compound, space group, functional, density of states within about 0.2 eV of the Fermi level [states/eV per atom], mean Fermi velocity [10⁵ m/s], Drude plasma energy (mean over directions) [eV], "resistivity times mean free path, ρλ (mean over directions) [10⁻¹⁶ Ω m²]"
delta-TiH2, Fm-3m, DFT (PBEsol), 0.562, 1.947, 2.961, 10.62